DFT results

Within HSE06, Sn on Ga's site with added H near the interface of amorphous Al2O3 on amorphous InGa3Zn2O8 (0.7 Å into the amorphous InGa3Zn2O8 from interface 1) (remark: one site in one model; an unsure charge correction; not checked against measurements) is found to have a H binding energy relative to interstitial H 5.5 Å into a-InGa3Zn2O8, positive if bound, EF at the VBM of a-InGa3Zn2O8 of 0.17 eV and a binding energy (positive if bound) relative to interstitial H 5.5 Å into the amorphous InGa3Zn2O8, Fermi level at mid-gap of amorphous InGa3Zn2O8 of 0.17 eV.